First-principles data

With r2SCAN, we obtain for tetragonal Ga4SnSb2Se (space group I-4) a heat of formation of -0.2 eV/atom. With r2SCAN, we obtain for the (201) surface of K5Sb2P2 (space group C2/m) (remark: perhaps lowered by a distortion) a surface energy γ of 0.3 J m-2. Calculations on the (110) surface of Sr2NiTaO6 (space group I4/m) with r2SCAN yield a surface energy γ of 1.3 J m-2. With r2SCAN+rVV10, we obtain for GdFeO3-type YVO3 a bulk modulus of 204 GPa. With HSE06, we obtain for tetragonal NaCuO (space group I4/mmm) a theoretical E_g (direct) of 2.75 eV, a mass per unit volume of 3.71 g/cm³ and an E_hull (compound itself excluded from the hull) of -80 meV/atom. Calculations on SnGeO4 (space group I41md) with r2SCAN+rVV10 yield a volume per atom of 11 A^3/atom. Calculations on Ge4SiTe6 (space group Cc) with AMSET (on r2SCAN's bands) yield an electron mobility in the photodiode of 29.8 cm²/(V s) and a photodiode hole mobility μ_h of 8.9 cm²/(V s). Calculations on rhombohedral AlGeTe (space group R-3m) (scheme: MBD-FI, parts: layers) with HSE06+MBD-FI (on r2SCAN+rVV10's structures) yield a HSE06 exfoliation energy per unit area with many-body dispersion (MBD-FI) of 12.7 meV/Å^2. With r2SCAN, we obtain for beta-brass (CuZn) a heat of formation of -0.1 eV/atom. In the lab, it shows a formation enthalpy of -23 kJ/mol, or -0.12 eV/atom. With r2SCAN, we obtain for hcp Sc (space group P63/mmc) a shear modulus of elasticity of 37 GPa and an E of 92 GPa. Experimentally, it has a shear modulus of 29 GPa (polycrystal, 296 K) and a Young's modulus of 74.4 GPa (hexagonal). Calculations on tetragonal Ba8HfTi7O24 (space group I4mm) with r2SCANh yield a volume per atom of 13 A^3/atom. With r2SCAN, we obtain for orthorhombic GdScO3 (space group Pnma) a fraction of the positive contribution to thermal expansion canceled by modes with negative Grüneisen parameters at room temperature (r2SCAN) of 0.00 % and a r2SCAN full-QHA average linear CTE at room temperature of 7.9 ppm/°C. As measured, it has a linear thermal expansion coefficient of 10.9 10⁻⁶/K (orthorhombic perovskite, single crystal). With Boltzmann equation in r2SCAN+rVV10, we obtain for tetragonal AgAl3As2Te2 (space group P-4m2) an off-diagonal fraction κ_OD/κ_L at room temperature (BTE, r2SCAN) of 3.30 % and a mode-averaged phonon linewidth normalized by frequency at room temperature in r2SCAN with van der Waals corrections of 2.0 %. With r2SCAN, we obtain for trigonal CaZn7O8 (space group P3m1) (remark: without LO-TO splitting) an ω_max(Γ) of 558 1/cm. With r2SCAN+U, with HSE06's ε∞, we obtain for Rb2V3O8 (space group P4bm) a static dielectric constant of 7. With r2SCAN+rVV10, we obtain for the (10-2) facet of monoclinic Li2ZnSnS4 (space group Pc) a surface energy γ of 0.6 J m-2. Calculations on HfGe (space group Pnma) with the Boltzmann equation for a metal (on r2SCAN's electron-phonon coupling, with PBEsol's spin-orbit correction) yield an electronic mean free path ℓ at room temperature from r²SCAN, with any spin–orbit coupling correction included of 15.8 nm, a resistivity due to phonon scattering at room temperature, calculated with the r2SCAN functional and any correction for spin-orbit interaction of 43.54 μΩ-cm, an electrical resistivity of a square nanowire 8 nm wide at room temperature (r2SCAN, with any SOC correction) of 107.0 μΩ-cm, a Drude transport lifetime τ_tr at room temperature of 32.8 fs, a ρ_max/ρ_min over directions (r2SCAN, SOC-corrected where applicable) of 1.19 and a lowest principal value of ρ_e-ph at room temperature from r2SCAN with any correction for spin-orbit interaction of 39.22 μΩ-cm. With r2SCAN, we obtain for the (100) facet of cubic Ta4Co2C (space group Fd-3m) a surface energy γ of 3.4 J m-2. With r2SCAN, we obtain for rhombohedral Sr2IrGa (space group R3m) a current spin polarization P (majority minus minority) of 0.00 %, a lowest Drude plasma frequency in any crystal direction of 2.72 eV, a maximum directional plasma frequency ω_p,max of 3.60 eV, a ρλ figure of merit of 22.6 10⁻¹⁶ Ω m², a ρλ along the best axis of 20.3 10⁻¹⁶ Ω m² and a ρλ figure of merit along the least favorable axis of 29.0 10⁻¹⁶ Ω m². Calculations on TbAgOSe (space group P4/nmm) with r2SCAN yield a mass per unit volume of 8.18 g/cm³ and an E_hull (compound itself excluded from the hull) of 18 meV/atom. Calculations on zinc-blende GeSi (space group F-43m) with Boltzmann equation in the hybrid HSE06 yield a coherence fraction κ_C/κ_L at room temperature (HSE06, BTE) of 0.00 %, a ratio of κ_L along the most conductive direction to that along the least conductive at room temperature (Boltzmann transport, HSE06) of 1.00, a lattice contribution to the thermal conductivity at room temperature, minimized over direction (Boltzmann equation, HSE06 hybrid functional) of 136.17 W/m·K, a phonon ⟨Γ/ω⟩ at room temperature (HSE06, BTE) of 0.10 % and an average lattice thermal conductivity at room temperature (HSE06) of 136.17 W/m·K. With DD-r2SCANH with spin-orbit coupling, we obtain for scheelite-type BaWO4 (space group I4_1/a) a theoretical band gap E_g of 7.9 eV. With r2SCAN, we obtain for Ca2HgTl (space group Fm-3m) a theoretical band gap E_g of 0.0 eV. With r2SCAN+rVV10, we obtain for monoclinic SrCa3Mg4Si8O24 (space group P2) a volume per atom of 11 A^3/atom.